{"formula": "CoSi2", "sg": "Fm-3m", "case": "cleavage through a sheet of Mo on Co sites in the (111) plane, fluorite-type structure, 2.05 Mo per nm² or 1 per 4 primitive cells of the plane, neutral cell, cut between atomic planes 1.53 Å apart, with Si outermost on both sides", "xc": "r2SCAN+rVV10 on r2SCAN geometries", "remark": "not checked against measurements", "change in relaxed work of separation per Mo atom (bulk-to-surface segregation energy, negative if embrittling) [eV]": -0.92, "relative shift of the relaxed separation work from the pure-crystal value [%]": -7.9, "ideal work of separation to form two relaxed surfaces [J/m²]": 3.54}